| crystal | symmetry | case | theory | remark | ionization energy [eV] |
|---|---|---|---|---|---|
| Pr2Ta2O7Cl2(010) slab | C2/m | Pr2Ta2O7Cl2 termination above Pr2Ta2O7Cl2, from the bulk band edges | r2SCAN meta-GGA | 4f levels left out | 6.57 |